First-principles data

PBE+D3(BJ) gives chalcopyrite copper aluminum sulfide (+4.5% uniaxial strain along [100]) an electron effective mass of 0.20 m0. Measurements on unstrained CuAlS2 (I-42d) find an electron mass of 0.12 m_e (single crystal, exciton reflectivity analysis).
GFN1-xTB (tight binding) gives 10H-silicon carbide (P3m1, #156) (+2% uniaxial strain along [1-100], other dimensions held) an electron effective mass of 0.61 m0. Experiment gives unstrained SiC (α, P63mc) an electron mass of 0.6 m_e (averaged effective mass).
LAK gives a nanosheet of germanium monoselenide (GeSe) an electron effective mass of 0.08 m0.
PBE gives Na3SbSeS3 (R3m, #160) (-0.75% biaxial strain in the (0001) plane) (remark: doubtful) an electron effective mass of 0.80 m0.